Simulation summary

Compound  Space group  Case  Method  Remark  Result
amorphous In-Ga-Zn oxide (In:Ga:Zn = 3:2:1)  -  O atom (bonded to 2 In and 1 Ga; 3.56 Å from the defect) at interstitial H (charge +1; as a hydroxyl; nearest metals In at 2.6 Å, Ga at 2.6 Å, In at 2.8 Å, In at 3.1 Å and In at 3.1 Å)  HSE06 on r2SCAN geometries  such values missed their lab check; a learned potential made the glass; includes a lasting rearrangement of the glass  oxygen-17 quadrupolar coupling C_Q 5.40 MHz
wurtzite indium nitride  P63mc  indium-site tin, 1×10²⁰ cm⁻³ of defects in the +1 charge state, neglecting phonon-carrier scattering  HSE06 (partly with r2SCAN force constants) + T-matrix and Boltzmann transport  the same calculation in r2SCAN missed its lab check on dopants that give free carriers; the defect's scattering is probably a little low  300 K lattice thermal conductivity k⊥c 106 W m-1 K-1; κph(300 K) along c 112 W m-1 K-1
HF2⁻-mediated Si–O bond breaking with NH4⁺ participation in the SiO2 model compound SiF3-OSi(OH)3 in water  -  1 M pre-complexed etchant, +3 explicit H2O, associative route  PBE0-D3(BJ)/SMD//B3LYP-D4  this method missed its lab check  G_rel of the reactant complex (RC) at 25 °C, with the infinitely separated reactants set to zero 5.5 kJ/mol; ΔG at 25 °C from the separated reactants to the first transition state (Si–F bond formation with hydrogen transfer) 15.2 kJ/mol; Gibbs free energy of the first intermediate (adduct) relative to the separated reactants at 25 °C -24.4 kJ/mol; G(TS2) − G(separated reactants) for the Si–F bond-forming and H-transfer step at 25 °C 3.3 kJ/mol; second-intermediate free energy referenced to the free reactants (adduct, 25 °C) -20.8 kJ/mol; Gibbs free energy of the third intermediate (adduct) relative to the separated reactants at 25 °C -27.6 kJ/mol
HfO2, tetragonal, S.G. P42/nmc  -  in-plane lattice fixed to the polar phase's (001) plane at -1% biaxial strain, most stable orientation of this phase  PBEsol  the same calculation in r2SCAN+rVV10 missed its lab check  average clamped static dielectric constant 66.1; clamped static out-of-plane κ for a fourfold axis lying in the film plane 99.2; lowest eigenvalue of the clamped static dielectric tensor 17.8; middle principal static relative permittivity at fixed strain 81.4; ε_max^S (static, largest principal value) 99.2
amorphous In-Zn mixed oxide with a molar In-to-Zn ratio of 1:3  -  O atom (bonded to 2 In and 2 Zn; to 1 In and 3 Zn without the defect; 2.68 Å from the defect) at an O vacancy (charge +2; the missing O was bonded to 1 In and 3 Zn; nearest metals Zn at 2.1 Å, In at 2.2 Å, Zn at 2.3 Å, Zn at 2.4 Å and In at 3.4 Å)  r²SCAN  not checked against measurements; a learned potential made the glass; includes a lasting rearrangement of the glass; without the cell's charged background, about 0.2 eV higher per unit of positive charge; with the core hole its sign may differ  initial-state O 1s core-level shift (CLS) from the mean O binding energy in the defect-free film 0.36 eV; initial-state chemical shift of the O 1s XPS binding energy from the same atom's defect-free value 0.20 eV
antipolar Pbca phase of ZrO2 with Sc and Ta substituted on 6.25% and 6.25% of the cation sites, respectively  -  zero external stress, random alloy modelled by one Zr28Sc2Ta2O64 SQS  LDA  not checked against measurements  energy referenced to the polar Pca21 structure -12.5 meV per formula unit
am-SiO2 with a surface OH concentration of 4.1 per nm²  -  C atom (in a molecule with no bond to the surface; bonded to 2 H, N and C; one of 4 alike) of intact adsorbed SiH2(NEt2)2, adsorbed at an areal density of 0.69/nm²  r2SCAN ΔSCF on r2SCAN+rVV10 geometries  its lab check passed, but had no case like this; one small patch, and a learned potential made the glass; the surface is metastable, as it has a lower form  C 1s BE (vs. E_vac of the adsorbate-free surface, one-point calibration to experiment) 291.02 eV
bare InAs(110)  -  -  HSE06+D3(BJ)//r2SCAN+rVV10  a thin slab's edges, which may be those of its other face  valence band maximum relative to the vacuum level -5.23 eV; conduction band minimum relative to the vacuum level -3.97 eV
InGaZnO4 in a low-density amorphous state at 4.75 g/cm³  -  O atom (bonded to 2 Ga and 1 Zn; 3.11 Å from the defect) at an O vacancy (charge +2; the missing O was bonded to 1 Ga and 2 Zn; nearest metals Ga at 2.5 Å, Zn at 2.8 Å, Zn at 2.9 Å, In at 3.0 Å and Ga at 3.7 Å)  r²SCAN  not checked against measurements; a learned potential made the glass; without the cell's charged background, about 0.2 eV higher per unit of positive charge; with the core hole its sign may differ  initial-state O 1s core-level shift (CLS) from the mean O binding energy in the defect-free film 1.95 eV; initial-state chemical shift of the O 1s XPS binding energy from the same atom's defect-free value 0.71 eV
amorphous WO3 with an OH density of 4.1 nm⁻², as a model of native W oxide  -  reaction O-H* + Ru(EtCp)2 → O-Ru(EtCp)* + EtCpH (Ru(EtCp)2 = bis(ethylcyclopentadienyl)ruthenium) at a full inhibitor layer of bis(dimethylamino)dimethylsilane (bound by SiMe2(NMe2)2 + 2 H* → SiC4H13N* + C2H7N; 2.0 per nm²), less one molecule per cell,, supercell area 1.46 nm², p_gas = 10 Pa  transition-state theory on optB88-vdW//r2SCAN+rVV10  not checked against measurements; from a constrained structure, not a true saddle; one patch of a glass that a learned potential made; with estimated vibrations  activation energy for reaction out of the adsorbed state from the Arrhenius equation at 250 °C 1.87 eV; log10 of the first-order rate constant for reaction of the adsorbed species, in s⁻¹, at 250 °C -4.9; log10 of the reverse rate constant in s⁻¹ at 250 °C 12.6; log10 of the fraction of impinging molecules that react at 250 °C -10.8
non-polar orthorhombic (Pbcn) HfO2 with Ta on 12.5% of the cation sites and N on 6.25% of the anion sites  -  stress-free, one quasi-random Hf28Ta4O60N4 cell  r2SCAN+rVV10  -  mean Ta charge state from Bader partitioning, positive for electron loss 2.91 e; mean Hf charge state from Bader partitioning, positive for electron loss 2.73 e; mean O charge state from Bader partitioning, positive for electron loss -1.36 e; mean N charge state from Bader partitioning, positive for electron loss -1.62 e
clean α-Al2O3(0001) surface  -  ordered monolayer of the amine C4H11N (R-NH2 → RNH2*, R = butyl)  optB88-vdW on rev-vdW-DF2 geometries  not checked against measurements; a small difference, which magnifies errors  reaction energy per additional molecule as coverage goes from 2.56 to 3.41 nm⁻² (negative if favourable) -1.7 eV; reaction energy per additional molecule as coverage goes from 3.41 to 5.11 nm⁻² (negative if favourable) -1.4 eV